DFT results

Task: estimate the DFT (r2SCAN) result for a random alloy of Ba5Nb0.5Ta3.5O15 (P-3m1).
Answer: volume 14.4 Å³ per atom

Q: What does hybrid DFT (HSE06) give for S on the Zn site in MgS4Zn3 (I-42m) (Wyckoff position 4d (0, 0.5, 0.25)) (remark: further charges may be stable)?
A: The transition level above valence band (+2/+1) is 0.38 eV, the transition level below conduction band (+2/+1) is 3.23 eV, the transition level above valence band (+1/0) is 0.67 eV, the transition level below conduction band (+1/0) is 2.95 eV, the transition level above valence band (0/-1) is 1.99 eV and the transition level below conduction band (0/-1) is 1.62 eV.

Q: What does hybrid DFT (HSE06) give for a La substitutional on Ba in rhombohedral double perovskite Ba2BiO6Sb?
A: The transition level above valence band (+1/-1) is 2.58 eV and the transition level below conduction band (+1/-1) is 0.28 eV.

Q: What does DFT (r2SCAN) give for a (103)-oriented surface of α-P2Zn (P termination above Zn, from the bulk band edges)?
A: The ionization potential is 5.59 eV.

Q: What does r2SCAN with HSE06 band edges give for a Li monovacancy in Li5NbO5 (C2/m) (Wyckoff position 2a (0, 0, 0))?
A: The emission width at 300 K (electron capture at charge 0) is 0.76 eV.

Q: What does DFT (r2SCAN) give for a (001)-oriented surface of La2O6RhZn (P21/c) (La2O2 termination above 2 O)?
A: The work function is 2.94 eV.

Task: estimate the DFT (r2SCAN) result for a (100)-oriented surface of AlMn2V (Fm-3m) (VAl termination above 2 Mn).
Answer: work function 3.79 eV

Task: estimate the DFT (r2SCAN) result for a (100)-oriented surface of Al2ScY (P4/mmm) (half a layer of Al termination above YSc).
Answer: tensile surface stress averaged over directions 0.9 N/m

Task: estimate the DFT (r2SCAN) result for O8Ti3Zn2 (P4332).
Answer: nearest neighbours (Ti–O) 1.86 Å and nearest neighbours (Zn–O) 1.95 Å

Q: What does hybrid DFT (HSE06) give for a Zr substitutional on Y in rhombohedral FOY (R-3m)?
A: The transition level above valence band (+1/0) is 5.56 eV, the transition level below conduction band (+1/0) is 1.08 eV, the transition level above valence band (0/-1) is 6.00 eV, the transition level below conduction band (0/-1) is 0.64 eV, the transition level above valence band (-1/-2) is 6.38 eV and the transition level below conduction band (-1/-2) is 0.26 eV.

Task: estimate the r2SCAN with HSE06 band edges result for Cd vacancy in Mg2CdO3 (P-3m1).
Answer: unpaired electrons (charge +2) 0.00, unpaired electrons (charge -1) 1 and unpaired electrons (charge -2) 0.00

Q: What does r2SCAN with HSE06 band edges give for a Ti substitutional on Nb in CuNbO3 (C2/m) (4h site at (0, 0.2, 0.5)) (remark: further charges may be stable)?
A: The transition level below conduction band (0/-1) is 1.74 eV.

Q: What does hybrid DFT (HSE06) give for a Mn substitutional on Sb in Al3Ge2O14SbSr3 (P321)?
A: The transition level above valence band (+1/0) is 0.67 eV, the transition level below conduction band (+1/0) is 4.79 eV, the transition level above valence band (0/-1) is 0.98 eV, the transition level below conduction band (0/-1) is 4.49 eV, the transition level above valence band (-1/-2) is 4.05 eV and the transition level below conduction band (-1/-2) is 1.42 eV.

Q: What does r2SCAN with HSE06 band edges give for a Sc monovacancy in calcite-type BO3Sc?
A: The emission width at 300 K (electron capture at charge -2) is 0.86 eV.

Task: estimate the DFT (r2SCAN) result for a (101)-oriented surface of CaPtSi3 (I4mm) (Ca termination above Si and, on the other side, Si termination above Si and Pt).
Answer: mean surface energy 1.10 J/m² and mean tensile surface stress averaged over directions 1.0 N/m

Task: estimate the RPA+ on r2SCAN's orbitals result for Cl migration by the vacancy mechanism in ZnS (zinc-blende, on S's site, paired with a vacancy of S, charge +1) (remark: this method missed its lab check).
Answer: migration barrier (in all three dimensions) 3.03 eV

Task: estimate the DFT (r2SCAN) result for BaO12Sr3Ti4 (I4mm).
Answer: energy of formation -3.44 eV per atom

Task: estimate the DFT (r2SCAN) result for a Zr substitutional on Al next to a N monovacancy in w-AlN (remark: Zr_Al–v_N(+4) may not be converged; at or just beyond a band edge in HSE06).
Answer: transition level above valence band (+4/+3) -0.66 eV

Task: estimate the DFT (r2SCAN) result for the (112) surface of CaZnF4 (I41/a) (ending in F over 2 F).
Answer: calculated gap at face 5.32 eV

Q: What does DFT (r2SCAN) give for a (10-2)-oriented surface of BHO4Zn2 (P21) (ZnO termination above Zn, from the bulk band edges)?
A: The ionization potential is 6.71 eV.

Task: estimate the DFT (r2SCAN) result for a (001)-oriented surface of CoGa5Sm (P4/mmm) (2 Ga termination above Co and, on the other side, SmGa termination above 2 Ga).
Answer: mean surface energy 1.09 J/m² and mean tensile surface stress averaged over directions 1.8 N/m

Task: estimate the DFT (r2SCAN) result for the (11-23) surface of HoAl3(BO3)4 (R32) (ending in half a plane of O over Al (out of Al2BO), B, 2 O (out of 3 O), half a plane of O, O, half a plane of B, Al, 2 O, 2 O, Al2B (out of Al2BO) and B, from the bulk band edges) (remark: 4f levels left out).
Answer: ionization potential 7.77 eV

Task: estimate the hybrid DFT (HSE06) result for a (001)-oriented surface of C12H10Cl3N2Sb (P-1) (Cl termination above 5 H, from the bulk band edges).
Answer: ionization potential 6.37 eV

Task: estimate the hybrid DFT (HSE06) result for Al on Tb's site in Sr2TbAlSe5 (Cmc21) (remark: further charges may be stable; 4f levels left out).
Answer: transition level above valence band (+2/0) 0.08 eV and transition level below conduction band (+2/0) 2.38 eV